Calculated properties

At the optB88-vdW level, Mg3Zn2Se5 (I-4m2) (+1% uniaxial strain along [110]) shows an E(ε) − E(0) of 0.317 meV atom⁻¹ and a uniaxial stress σ (positive in tension) of 0.353 GPa. At the HSEsol level, In$_{4}$N$_{2}$PSb (P3m1) (ε$_{biax}$ = -3% in the (0001) plane) (remark: doubtful) shows an E(ε) − E(0) of 16.86 meV atom⁻¹.